optB88-vdW//r2SCAN+rVV10 run on amorphous HfO2 with 6.7 OH/nm², reaction O-H* + Hf(OtBu)4 → O-Hf(OtBu)3* + tBuOH (Hf(OtBu)4 = tetrakis(tert-butoxo)hafnium) at a full inhibitor layer of (dimethylamino)trimethylsilane (bound by SiMe3(NMe2) + H* → SiC3H9* + C2H7N; 2.5 per nm²), A = 1.19 nm² per cell (remark: not checked against measurements; a surface atom is drawn up, over an unknown barrier; an unconfirmed saddle; one patch of a glass that a learned potential made; the top may be a constrained point on the way into the layer) finished: transition-state energy referenced to the reactants at infinite separation = 0.02 eV
optB88-vdW//r2SCAN+rVV10 run on clean (100)-oriented TiN surface, tricarbonyl(trimethylenemethane)ruthenium adsorbed on a full inhibitor layer of phenol (bound by phenol → C6H5O* + ½ H2; 5.6 per nm²), A = 1.78 nm² per cell (remark: not checked against measurements) finished: molecular adsorption energy (negative if bound) = -0.53 eV
transition-state theory on HSE06-D3(BJ)//r2SCAN+rVV10 run on amorphous SiO2 with 4.1 OH/nm², reaction O-H* + Ta(NtBu)(NMe2)3 → O-Ta(NtBu)(NMe2)2* + HNMe2 (Ta(NtBu)(NMe2)3 = (tert-butylimido)tris(dimethylamido)tantalum) at a full inhibitor layer of (dimethylamino)trimethylsilane (bound by SiMe3(NMe2) + H* → SiC3H9* + C2H7N; 2.8 per nm²), supercell area 1.45 nm², p_gas = 10 Pa (remark: not checked against measurements; from a constrained structure, not a true saddle; one patch of a glass that a learned potential made; the slab has a lower form; with estimated vibrations) finished: Ea(from adsorbed state, 250 °C) in the Arrhenius rate law = 2.23 eV, common logarithm of the forward reaction rate coefficient (per second, from the adsorbed state) at 250 °C = -9.7, log10(k_rev/s⁻¹) at 250 °C = 5.9, log10 γ (γ = reaction probability per collision) at 250 °C = -23.3
rev-vdW-DF2//r2SCAN+rVV10 run on bare CoSi2(111), ending in a Si-Co-Si trilayer, reaction Ru(tmm)(CO)3 → Ru(tmm)(CO)2* + CO* (Ru(tmm)(CO)3 = tricarbonyl(trimethylenemethane)ruthenium) at a full inhibitor layer of (dimethylamino)trimethylsilane (bound by SiMe3(NMe2) → SiC5H14N* + H*; 2.7 per nm²), 1.10 nm² cell (remark: not checked against measurements; a spectator ligand has slipped on or left its metal) finished: reaction energy with the products still adsorbed, referenced to the separated reactants = 1.84 eV
transition-state theory on HSE06-D3(BJ)//r2SCAN+rVV10 run on hydroxylated monoclinic ZrO2(-111), with 4.5 bridging OH per nm², carrying the product of O-H* + MoCp2H2 → O-MoH2(C5H5)* + CpH, H2 adsorbed, A = 1.33 nm² per cell (remark: not checked against measurements) finished: log10 of the molecular desorption rate constant in s⁻¹ at 150 °C = 12.8, log10 of the molecular desorption rate constant in s⁻¹ at 250 °C = 13.0, log10 of the molecular desorption rate constant in s⁻¹ at 350 °C = 13.1, log10 of the molecular desorption rate constant in s⁻¹ at 450 °C = 13.1
optB88-vdW//r2SCAN+rVV10 run on hydroxylated wurtzite ZnO(0001), with 5.6 bridging OH per nm², reaction [C6H5N]H* + MoCl5 → [C6H5N]MoCl4* + HCl at a full inhibitor layer of aniline (bound by aniline + OH* → C6H6N* + H2O; 4.9 per nm²), 1.44 nm² cell (remark: not checked against measurements; from a constrained structure, not a true saddle; the polar slab has an unscreened field) finished: transition-state energy referenced to the reactants at infinite separation = 3.51 eV
HSE06-D3(BJ)//r2SCAN+rVV10 run on wz-CoO(0001) with 5.7 bridging OH nm⁻², as a model of the native oxide on cobalt, reaction O-H* + Hf(NMe2)4 → O-Hf(NMe2)3* + HNMe2 (Hf(NMe2)4 = tetrakis(dimethylamido)hafnium) at a full inhibitor layer of bis(dimethylamino)dimethylsilane (bound by SiMe2(NMe2)2 + H* → SiC4H12N* + C2H7N; 2.8 per nm²), A = 1.40 nm² per cell (remark: not checked against measurements; from a constrained structure, not a true saddle) finished: transition-state energy referenced to the reactants at infinite separation = 5.14 eV, activation energy from the adsorbed state = 5.81 eV
transition-state theory on optB88-vdW//r2SCAN+rVV10 run on Si(100)-(2×1), with one NH2 and one H on each dimer, and every NH2 on the same side of the row, reaction Si-H* + Ru(dmbd)(CO)3 → Si-Ru(CO)3(dmbd·H)* (Ru(dmbd)(CO)3 = tricarbonyl(2,3-dimethylbutadiene)ruthenium), 1.18 nm² cell, gas at 10 Pa (remark: r2SCAN+rVV10 missed its lab check on sticking probabilities; the product can fall back, so it assumes a further step that takes 1 s; the saddle may be that of another motion; with estimated vibrations) finished: log10 of the net turnover frequency in s⁻¹ at 150 °C, neglecting competing reactions = -12.2, log10 of the net turnover frequency in s⁻¹ at 250 °C, neglecting competing reactions = -12.6, log10 of the net turnover frequency in s⁻¹ at 350 °C, neglecting competing reactions = -13.0, log10 of the net turnover frequency in s⁻¹ at 450 °C, neglecting competing reactions = -13.2
rev-vdW-DF2//r2SCAN+rVV10 run on bare Cu(111), reaction Ru(PhEt)(Et-chd) → Ru(PhEt)* + Et-chd* (Ru(PhEt)(Et-chd) = (1-ethyl-1,4-cyclohexadiene)(ethylbenzene)ruthenium) at a full inhibitor layer of acetylacetone (enol) (bound by Hacac → C5H7O2* + ½ H2; 2.7 per nm²), 1.48 nm² cell (remark: not checked against measurements; the inhibitors move aside, over an unknown barrier) finished: reaction energy with the products still adsorbed, referenced to the separated reactants = -0.32 eV
transition-state theory on optB88-vdW//r2SCAN+rVV10 run on bare Ir(111) surface, tetrakis(dimethylamido)hafnium adsorbed, A = 1.02 nm² per cell (remark: not checked against measurements) finished: Arrhenius parameter Ea of molecular desorption at 250 °C = 3.43 eV, log10 of the molecular desorption rate constant in s⁻¹ at 150 °C = -16.8, log10 of the molecular desorption rate constant in s⁻¹ at 250 °C = -9.0, log10 of the molecular desorption rate constant in s⁻¹ at 350 °C = -3.7, log10 of the molecular desorption rate constant in s⁻¹ at 450 °C = 0.1
optB88-vdW//r2SCAN+rVV10 run on bare Pt(111), reaction Ru(tmm)(CO)3 → C7H5O3Ru* + H* (by C-H scission; Ru(tmm)(CO)3 = tricarbonyl(trimethylenemethane)ruthenium) at a full inhibitor layer of 3-hexyne (bound by hexyne → C6H9* + ½ H2; 3.0 per nm²), 1.67 nm² cell (remark: not checked against measurements) finished: reaction energy with the products still adsorbed, referenced to the separated reactants = 1.66 eV
optB88-vdW//r2SCAN+rVV10 run on disordered RuO2 layer on Ru(0001), with 3.8 OH per nm² (a model of ruthenium's native oxide), reaction Ru(chd)(CO)3 → Ru(chd)(CO)2* + CO* (Ru(chd)(CO)3 = tricarbonyl(1,3-cyclohexadiene)ruthenium), 1.57 nm² cell (remark: r2SCAN+rVV10 missed its lab check on barriers; a lower, reacted state exists; its electronic state is in doubt; one patch of a glass that a learned potential made) finished: activation energy from the adsorbed state = 0.89 eV
transition-state theory on rev-vdW-DF2//r2SCAN+rVV10 run on bare W(110) surface, triethylaluminium adsorbed on a full inhibitor layer of aniline (bound by aniline → C6H6N* + ½ H2; 2.7 per nm²), less one molecule per cell,, A = 1.48 nm² per cell (remark: not checked against measurements; with estimated vibrations) finished: Arrhenius parameter Ea of molecular desorption at 250 °C = 1.75 eV, log10 of the molecular desorption rate constant in s⁻¹ at 150 °C = -0.4, log10 of the molecular desorption rate constant in s⁻¹ at 250 °C = 3.6, log10 of the molecular desorption rate constant in s⁻¹ at 350 °C = 6.3
r2SCAN+rVV10 run on (2×2) oxygen-covered Ru(0001) surface (¼ ML in threefold hcp sites), reaction HfCp(NMe2)3 → C11H22HfN3* + H* (by C-H scission, on the surface's metal atoms; HfCp(NMe2)3 = (cyclopentadienyl)tris(dimethylamido)hafnium), A = 1.01 nm² per cell (remark: crowded by its periodic images) finished: Bader atomic charge of the Ru atom taking part in the reaction, at the transition state = 0.12 e, Bader atomic charge of the C atom taking part in the reaction, at the transition state = -0.36 e, Bader atomic charge of the H atom taking part in the reaction, at the transition state = -0.01 e
transition-state theory on rev-vdW-DF2//r2SCAN+rVV10 run on clean (100)-oriented TiC surface, reaction Hf(NMe2)4 → C8H23HfN4* + H* (by C-H scission; Hf(NMe2)4 = tetrakis(dimethylamido)hafnium) at a full inhibitor layer of butanethiol (bound by BuSH → C4H9S* + H*; 2.5 per nm²), supercell area 1.21 nm², p_gas = 10 Pa (remark: not checked against measurements; an unconfirmed saddle; with estimated vibrations) finished: common logarithm of the forward reaction rate coefficient (per second, from the adsorbed state) at 250 °C = 0.5
transition-state theory on optB88-vdW//r2SCAN+rVV10 run on bare Mo(110) surface, MoO2Br2 adsorbed on a full inhibitor layer of butanethiol (bound by BuSH → C4H9S* + ½ H2; 5.9 per nm²), supercell area 1.54 nm², p_gas = 10 Pa (remark: not checked against measurements; it binds more strongly between the inhibitors; rates may be too high at low temperature; the adsorbed precursor is ionized, so this holds only at about one per cell; with estimated vibrations) finished: lg θeq for molecular adsorption at 400 °C, with no reactions considered = -7.8